Calculated properties

Co3PtNi2, (001) slab, about 10 Å thick by DFT (PBEsol) -> density of states within about 0.2 eV of the Fermi level 1.284 states/eV per atom, largest spin moment on one atom 1.962 μB
tetragonal SrAg5In (#119) by BEEF-vdW -> density of states within about 0.2 eV of the Fermi level 0.366 states/eV per atom
Ti2MoAl3, (100) slab, about 8 Å thick (on the ordered crystal's own axes), with Ge for the outermost Al by DFT (r2SCAN) -> density of states within about 0.2 eV of the Fermi level 0.610 states/eV per atom
Ga8Al3 (C2/m), (100) surface, 4.3 Å film by DFT (PBEsol) (remark: doubtful) -> density of states within about 0.2 eV of the Fermi level 0.473 states/eV per atom
tetragonal Nb2CrRu (#123), (110) face, 6.6 Å film by DFT (r2SCAN) -> density of states within about 0.2 eV of the Fermi level 0.697 states/eV per atom, spin polarisation near the Fermi level -20.58 %, largest spin moment on one atom 2.992 μB
monoclinic La2WMoC3 (#8) by r2SCAN+SOC -> density of states within about 0.2 eV of the Fermi level 0.370 states/eV per atom
cubic Cs2HgF6 (#225), (110) face, 6.4 Å film by DFT (PBEsol) (remark: doubtful: the cells may be in different spin or electronic states, so their differences needn't come from the stated change) -> density of states within about 0.2 eV of the Fermi level 1.120 states/eV per atom
hexagonal Sc3Zn4Si2 (#189), (10-10) face, 5.6 Å film by r2SCAN+D3(BJ)-ATM -> density of states within about 0.2 eV of the Fermi level 0.449 states/eV per atom
Ti8C3N2 (C2/m), (110) surface, 10.2 Å film by DFT (r2SCAN) -> density of states within about 0.2 eV of the Fermi level 0.765 states/eV per atom
tetragonal Hf2Ru (#123), (110) face, 4.5 Å film by DFT (r2SCAN) -> density of states within about 0.2 eV of the Fermi level 0.916 states/eV per atom
Hf2Zr2NbN5 (I4mm) by DFT (r2SCAN) -> density of states within about 0.2 eV of the Fermi level 0.293 states/eV per atom
tetragonal ordered TaW0.5Mo1.5N2 (#99), (110) face, 4.2 Å film by r2SCAN+SOC -> density of states within about 0.2 eV of the Fermi level 0.764 states/eV per atom
rhombohedral V2Pd2C (#166), (10-11) face, 9.8 Å film by DFT (PBEsol) -> density of states within about 0.2 eV of the Fermi level 0.840 states/eV per atom
cubic Pd3In (#221), (311) face, 7.2 Å film by DFT (r2SCAN) -> density of states within about 0.2 eV of the Fermi level 0.689 states/eV per atom
tetragonal BaIrRhP2 (#119), (100) face, 5.9 Å film by r2SCAN+SOC -> density of states within about 0.2 eV of the Fermi level 0.508 states/eV per atom
tetragonal MnPdAl2 (#123), (110) face, 4.0 Å film by DFT (PBEsol) -> density of states within about 0.2 eV of the Fermi level 0.654 states/eV per atom, spin polarisation near the Fermi level -30.59 %, largest spin moment on one atom 2.922 μB